Calculated properties

Q: What does transition-state theory on r²SCAN+rVV10 give for the reaction SiMe2(C2H4CF3)(NMe2) → SiMe2(C2H4CF3)* + NMe2* (SiMe2(C2H4CF3)(NMe2) = (dimethylamino)dimethyl(3,3,3-trifluoropropyl)silane) on clean TiN (100) facet (1.16 nm² cell, gas at 10 Pa) (remark: this method missed its lab check on sticking probabilities; with estimated vibrations)?
A: The base-10 logarithm of the Arrhenius A factor for reaction from the adsorbed precursor state in s⁻¹ at 250 °C is 12.2 and the log10(k/s⁻¹) from the adsorbed state at 250 °C is 1.5.

Q: What does transition-state theory on ωB97M-V//r²SCAN+rVV10 give for the reaction [C6H6N]* + LaCp3 → C5H5* + [C6H6N]La(C5H5)2 (LaCp3 = tris(cyclopentadienyl)lanthanum) at a full inhibitor layer of aniline (bound by aniline + OH* → C6H6N* + H2O; 4.2 per nm²) on amorphous HfO2 with 6.7 OH per 100 Å² of surface (1.19 nm² cell, gas at 10 Pa) (remark: not checked against measurements; from a constrained structure, not a true saddle; one patch of a glass that a learned potential made; the constraint may raise the top; with estimated vibrations)?
A: The Arrhenius activation energy for reaction from the adsorbed state (250 °C) is 2.33 eV, the log10(k/s⁻¹) from the adsorbed state at 250 °C is -10.9, the log10(k_rev/s⁻¹) at 250 °C is 4.0 and the log10 of the reaction probability per impingement at T = 250 °C is -19.2.